First-principles data

| crystal | space group | case | functional | remark | result |
|---|---|---|---|---|---|
| amorphous In₂O₃ (a-In₂O₃) | - | O atom (neighbours In at 2.03 Å (which has 5 O), In at 2.05 Å (5 O), In at 2.09 Å (6 O)), quenched, defect-free, sample ID 5, 1 eV broadening applied, energy calibrant: measured ZnO peak | r2SCAN with half a core hole | not checked against measurements; a learned potential made the glass | peak cross-section of the O K-edge absorption (1st of 2 peaks) 0.93 Mb; peak cross-section of the O K-edge absorption (2nd of 2 peaks) 0.94 Mb |
| single Ag adatom at an A step (with a square microfacet) of Ti(0001) | - | - | transition-state theory on r2SCAN+rVV10 with PBEsol's prefactor | this method missed its lab check on barriers; the prefactor is assumed, and may be tenfold off | rate per path of descending the step by exchange (25 °C) 410000 s⁻¹; rate per path of descending the step by exchange (100 °C) 8.5e+06 s⁻¹; rate per path of descending the step by exchange (250 °C) 2.7e+08 s⁻¹; rate per path of descending the step by exchange (400 °C) 1.9e+09 s⁻¹ |
| O vacancy with 2 N in place of 2 O beside it near the interface of orthorhombic HfO2(100) on amorphous SiO2 | - | located 0.3 Å inside the orthorhombic HfO₂ layer from interface 1 | HSE06 | one site in one model; the defect moves or rebonds away from this site; this method missed its lab check | isotropic N-14 hyperfine coupling of the atom with the most spin (charge state +1) 29.4 MHz |
| non-crystalline In–Ga–Zn oxide with [In]:[Ga]:[Zn] = 1:2:1 | - | Ga atom (bonded to 4 O at 1.81 to 1.88 Å), quenched structure 8, no defects | HSE06 on r2SCAN geometries | such values missed their lab check; a learned potential made the glass | quadrupole coupling C_Q of ⁷¹Ga 23.7 MHz |
| non-crystalline Zr₂Al₂O₇ | - | reaction Al-O + HCl → Al-Cl + H-O of one molecule with one Al-O bond, single reactive Al–O bond (1.78 Å, chosen for low TS energy), attacked Al coordinated to 4 O, leaving O coordinated to 1 Al and 2 Zr, making 93° and 104° with the bond, in the post-reaction structure | r2SCAN+rVV10 | a learned potential made the glass; other bonds change too; the molecule falls apart with no barrier; the attacked bond doesn't fully break | distance from the attacked Al to the leaving O 1.86 Å; distance from the attacked Al to the molecule's Cl 2.53 Å; distance from the molecule's Cl to the transferred H 2.42 Å; distance from the leaving O to the transferred H 1.02 Å |
| OH-terminated m-HfO₂(001) (7.6 bridging OH nm⁻²) | - | surface O atom (bonded to O and 3 Hf; 2.2 Å below the adsorbate-free surface's top heavy atom) beside reacted F2 (split into 2 × F (on Hf)), adsorption density 0.95 nm⁻² | r2SCAN ΔSCF on r2SCAN+rVV10 geometries | its lab check passed, but had no case like this; other products may be lower; less sure, as electrons probably drifted into a level that the hole pulls down | core-level O 1s binding energy (from the vacuum level of the adsorbate-free surface, calibrated to one measured line) 537.48 eV; core-level O 1s binding-energy shift (relative to the substrate's own line) 2.18 eV; final-state (screening) part of the O 1s shift (relative to the substrate's own line) 0.07 eV |
| amorphous GaZnO_x (Ga/Zn = 1/5) | - | O atom (bonded to 4 Zn at 1.92 to 2.04 Å), quenched structure 5, no defects | r2SCAN | such values missed their lab check; a learned potential made the glass | quadrupole coupling C_Q of ¹⁷O 2.96 MHz; field-gradient asymmetry η 0.35 |
| aqueous conversion of [Cu(NH3)4(H2O)]³⁺ (square pyramidal, singlet) to [Cu(NH3)4(H2O)2]³⁺ (octahedral, triplet) | - | balanced with H2O(l) | PBE0-D3(BJ)/SMD//B3LYP-D4 with no outer waters | not checked against measurements | standard Gibbs energy change at 25 °C 21.4 kJ/mol |
| α-cristobalite SiO₂ (101) with silanol number α_OH = 4.9 nm⁻² (single silanols) | - | surface O atom (bonded to Si, and to La of the adsorbate; level with the adsorbate-free surface's top heavy atom) beside the adsorbed product of the step O-La(C5H5)2* + O3 → O-La(C5H5)(C5H5O3)* (earlier: LaCp3 binds at O-H and loses Cp as CpH), adsorption density 0.61 nm⁻² | r2SCAN on r2SCAN+rVV10 geometries | the product may have lower forms | Bader charge of O (ground state) -1.50 e; Bader charge of O (with the core hole, counting its charge) -0.85 e |
| SiF₃N(CH₃)₂* → N(CH₃)₂* + SiF₃* on Si-terminated PtSi(011) (b < a < c) | - | - | harmonic transition-state theory on rev-vdW-DF2 | this method missed its lab check on barriers | log10 of the reaction probability per collision from the gas (300 °C) -1.9 |
| initially bare Ir(100), after adsorbing 27.2 F per nm² | - | 1.18 nm² cell | r2SCAN+rVV10 | a rebuilt layer, which a real surface needn't reach | mean Bader charge before the modification (lifted surface Ir bonded to 6 F of the added atoms) -0.06 e; mean Bader charge after the modification (lifted surface Ir bonded to 6 F of the added atoms) 2.10 e; mean length of the intact back bonds to Ir before the modification (lifted surface Ir bonded to 6 F of the added atoms) 2.711 Å; mean length of the intact back bonds to Ir after the modification (lifted surface Ir bonded to 6 F of the added atoms) 3.019 Å |
| Cu (fcc) sigma-7 (321)[-111] symmetric tilt grain boundary with Si solute | - | 1 solute atom per 0.96 nm² | PBEsol | only its sign in r2SCAN was checked against measurements | Rice-Wang change in the work of separation per solute atom (negative if embrittling) (solute at its most stable site on either fracture surface) 0.04 eV |
| an O vacancy with added OH near the interface of Si4O5N2 on Si(001) | - | 0.3 Å into the amorphous Si4O5N2 from interface 1 | HISS | one site in one model; a lower structure may be missing; its depth differs with its charge; the same calculation in HSE06 missed its lab check | transition level above valence band of Si (0/-1) 1.25 eV |
| periclase (MgO) | - | aluminum-for-magnesium substitution adjacent to a titanium-for-magnesium substitution (Al_{Mg}–Ti_{Mg}), charge 0, spin 3/2, about C2v symmetry, nucleus: Mg with 6 O at 2.09 to 2.33 Å, 2.95 Å from the atom with the most spin, mean of 2 alike | PBEsol on HSE06 geometries | not a gapped ground state in this method; the isotropic part lacks core polarization | isotropic ²⁵Mg hyperfine coupling a -3.14 MHz; axial ²⁵Mg hyperfine coupling b (A∥ = a + 2b) -0.23 MHz |
| a shorted capacitor of tetragonal (P4mm) PbZr0.5Ti0.5O3 (001) between TiC(001) electrodes | - | 17 cation planes thick, ending in PbO, ordered alloy, rock-salt TiC strained to fit the film, abrupt single-domain model, planes counted from the interface that the polarization points away from | r2SCAN+rVV10 | not checked against measurements; the electrode is strained by up to 7.7% | mean cation Bader charge in cation plane 13 1.40 e; mean cation Bader charge in cation plane 14 2.46 e; mean cation Bader charge in cation plane 15 1.40 e; mean cation Bader charge in cation plane 16 2.46 e; mean cation Bader charge in cation plane 17 0.99 e |
| one Cl atom on free-standing graphene with a single C vacancy whose 3 rim atoms are replaced by N | - | - | RPBE-D3(0) on r2SCAN+rVV10 geometries | barely checked against measurements | binding energy (at its deepest site, against the free atom, positive if bound) 1.32 eV; energy relative to ½ Cl2 (at its deepest site) -0.02 eV; energy relative to an adatom on the pristine sheet (at its deepest site) -0.33 eV |
| Ge(100)-(2×1) slab with one OH at the same end of every dimer in a row and one H at the opposite end | - | surface O atom (bonded to Ge, and to Si of the adsorbate; level with the adsorbate-free surface's top heavy atom) beside the adsorbed product of the step O-H* + Si2Cl6 → O-Si(SiCl3)Cl2* + HCl (SiCl3 = trichlorosilyl), adsorption density 0.78 nm⁻² | HSE06 ΔSCF on r2SCAN+rVV10 geometries | its lab check passed, but had no case like this; the product may have lower forms | core-level O 1s binding energy (from the vacuum level of the adsorbate-free surface, calibrated to one measured line) 536.06 eV |
| amorphous In-Zn oxide (In:Zn = 1:5) | - | O atom (neighbours Zn at 1.90 Å (which has 3 O), Zn at 1.92 Å (3 O), Zn at 1.98 Å (4 O), Zn at 2.01 Å (4 O); 3.5 Å from the defect) at an O vacancy holding one H (charge +1; as H on metal; the missing O was bonded to 1 In and 3 Zn; nearest metals In at 2.0 Å, Zn at 2.1 Å, Zn at 2.3 Å, Zn at 3.1 Å and Zn at 3.2 Å) | r2SCAN | not checked against measurements; a learned potential made the glass; without the cell's charged background, about 0.2 eV higher per unit of positive charge; with the core hole its sign may differ | initial-state O 1s binding-energy shift (relative to its element's mean in the defect-free film) 0.49 eV; initial-state O 1s binding-energy shift (relative to the same atom without the defect) 0.56 eV |
| Au | Fm-3m | potassium diffusion via vacancies, replacing gold, with a gold-site vacancy as its partner | r2SCAN | this method missed its lab check on differences between solutes | activation energy of diffusion with equilibrium vacancies 0.51 eV; activation energy of diffusion at a fixed vacancy concentration 0.08 eV |
| MFM capacitor of o-phase (Pca21) Hf₀.₅Zr₀.₅O₂ (001) with its NbN(001) top and bottom electrodes shorted | - | ordered alloy, 8 cation layers thick, NbN (NaCl structure) strained to the film's in-plane lattice, single-domain state, abrupt interfaces, polarization zero at cubic fluorite | PBEsol on r2SCAN+rVV10 geometries | not checked against measurements; the electrode is strained by up to 6.6%; the film became distorted at an interface | out-of-plane electric field in the film (negative if it opposes the polarization) -6.1 MV/cm |
| a-Si:H supercell of composition H₁₂Si₁₀₈ (hydrogen atomic fraction 10%) | - | reaction Si-Si + HCl → Si-Cl + H-Si of one molecule with one Si-Si bond, single site chosen for low TS energy: bond length 2.29 Å, attacked Si bound to 4 Si, leaving Si bound to 4 Si at 62°, 111° and 138° to the reacting bond | transition-state theory on r2SCAN+rVV10 | not checked against measurements; a learned potential made the glass; the attacked bond doesn't fully break; no tunnelling or back reaction | log10 of the prefactor in s⁻¹ (including the zero-point term, 25 °C) 14.0; log10 of the rate constant in s⁻¹ (once the molecule is beside the bond, 400 °C) 12.6; log10 of the prefactor in s⁻¹ (including the zero-point term, 400 °C) 13.4; log10 of the rate constant in s⁻¹ (once the molecule is beside the bond, 900 °C) 12.8; log10 of the prefactor in s⁻¹ (including the zero-point term, 900 °C) 13.3 |
| w-AlN | - | manganese-for-aluminum substitution (Mn_{Al}), charge +2, spin 1, about C3v symmetry, nucleus: Mn with 4 N at 1.80 to 1.81 Å, part of the defect and with the most spin | HSE06 | - | net spin on the atom (in its Voronoi cell) 2.205 electrons; net s spin on the atom (in its PAW sphere) 0.016 electrons; net p spin on the atom (in its PAW sphere) -0.015 electrons; net d spin on the atom (in its PAW sphere) 2.177 electrons |
| bare cubic TaN(100), distorted | - | surface N atom (bonded to 5 Ta, and to Si of the adsorbate; 0.5 Å below the adsorbate-free surface's top heavy atom) beside intact adsorbed trisilylamine, coverage 0.65 per nm² | PBEsol ΔSCF on r2SCAN+rVV10 geometries | its lab check passed, but had no case like this; the thin slab distorts; the surface is metastable, as it has a lower form; the slab is probably too thin, so it may be 0.4 eV off; at best metastable, as a reacted form is lower; a bond of the surface opens | core-level N 1s binding energy (from the Fermi level, calibrated to one measured line) 398.21 eV; core-level N 1s binding-energy shift (relative to the substrate's own line) -0.43 eV |
| Ga vacancy near the interface of Al₂O₃ on In₀.₅Ga₀.₅As(001) with As surface termination | - | 8.4 Å into In₀.₅Ga₀.₅As from interface 2, lower As-terminated (001) In₀.₅Ga₀.₅As against Al₂O₃, site bonded to 4 As | HSE06 | one site in one model | net spin moment (charge state -3) 0.00 μB; shortest distance across the vacancy, As-As (charge state -3) 3.53 Å |
| hydroxylated (0001) slab of wurtzite ZnO (bridging OH: 5.6 nm⁻²) | - | surface O atom (bonded to H and Zn, and to C of the adsorbate; donating an H bond to O; 0.6 Å above the adsorbate-free surface's top heavy atom) beside intact adsorbed HCOOH, adsorption density 0.92 nm⁻² | PBEsol ΔSCF on r2SCAN+rVV10 geometries | the slab has an unscreened polarization field; the slab's own field lowers the top's lines by roughly 0.2 eV against the substrate's; at best metastable, as a reacted form is lower; a bond of the surface opens | core-level O 1s binding energy (from the vacuum level of the adsorbate-free surface, calibrated to one measured line) 535.82 eV; core-level O 1s binding-energy shift (relative to the substrate's own line) 2.30 eV |
| gas-phase dissociative ionization e⁻ + Cr(CO)4(NMe3) → Cr(CO)4⁺ + NMe3 + 2 e⁻ | - | - | B2GP-PLYP-D3(BJ)//ωB97X-D3(BJ) | not checked against measurements; a ground state's spin is unsure | thermochemical threshold energy at 0 K 9.74 eV |
| non-crystalline In–Ga–Zn oxide with [In]:[Ga]:[Zn] = 2:3:1 | - | In atom (neighbours O at 2.08, 2.10 and 2.11 Å; H at 1.77 and 2.19 Å; nearest metal Ga at 3.19 Å; 1.77 Å from the defect) at an O vacancy holding two H (charge 0; as two H on metals; the missing O was bonded to 1 In and 2 Ga; nearest metals In at 1.9 Å, Ga at 2.0 Å, Ga at 2.5 Å, Ga at 3.2 Å and Ga at 3.6 Å) | r2SCAN ΔSCF | not checked against measurements; a learned potential made the glass; includes a lasting rearrangement of the glass | core-level In 3d binding-energy shift (relative to its element's mean in the defect-free film) 0.07 eV |
| Al(CH3)3 adsorbed on Ru(0001) precovered with 3.1 Me-amd per nm² | - | 1.59 nm² cell, Me-amd: N,N'-dimethylacetamidinate | RPBE//rev-vdW-DF2 | the same calculation in rev-vdW-DF2 missed its lab check on clean surfaces; a pose with a barely broken bond is lower; an adsorbed state may be short-lived; it may split as it lands; the clean surface's cell may differ in width; it binds differently on the clean surface | change in adsorption energy from the clean surface (positive if weaker) 0.62 eV |
| lone Mn adatom on 3% biaxially compressed Pt(111) | - | - | transition-state theory on PBEsol with r2SCAN+rVV10's prefactor | not checked against measurements; only a scale, as the barrier is under 3 kT | rate per path of hopping in the easiest direction (250 °C) 1.3e+11 s⁻¹; rate per path of hopping in the easiest direction (400 °C) 2.5e+11 s⁻¹ |
| reaction AlH(Me-amd)* → Al(Me-amd)* + H* on Al-terminated Ni2Al3(10-11) | - | Me-amd: N,N'-dimethylacetamidinate | harmonic transition-state theory on r2SCAN+rVV10//rev-vdW-DF2 | the same calculation in rev-vdW-DF2 missed its lab check on barriers | log10 of the forward rate constant in s⁻¹ (200 °C) 2.0; log10 of the forward rate constant in s⁻¹ (300 °C) 3.9; log10 of the forward rate constant in s⁻¹ (400 °C) 5.3; log10 of the backward rate constant in s⁻¹ (300 °C, per site at unit coverages) 5.1 |
| hexagonal La₂O₃ | P-3m1 | silicon-for-lanthanum substitution adjacent to interstitial hydrogen (Si_{La}–Hᵢ), charge +1, spin 1/2, about C1 symmetry, nucleus: La with 7 O at 2.33 to 2.80 Å and 1 H at 2.79 Å, with the most spin | HSE06 | hardly checked against measurements for such a metal; this charge is never the stable one; probably depends on the cell's size; the orbital term is left out, and may be large; the isotropic part lacks core polarization | principal ¹³⁹La hyperfine value (smallest in size) 49.2 MHz; principal ¹³⁹La hyperfine value (middle in size) 51.0 MHz; principal ¹³⁹La hyperfine value (largest in size) 87.6 MHz |
| gaseous IrO2 | - | name: iridium dioxide | G0W0@ωB97X-D3(BJ)//ωB97X-D3(BJ) | not checked against measurements | binding energy of occupied level 7 (counted from the highest, with levels of like energy grouped) 16.4 eV; binding energy of occupied level 8 (counted from the highest, with levels of like energy grouped) 16.7 eV; binding energy of occupied level 9 (counted from the highest, with levels of like energy grouped) 28.6 eV; binding energy of occupied level 10 (counted from the highest, with levels of like energy grouped) 31.0 eV |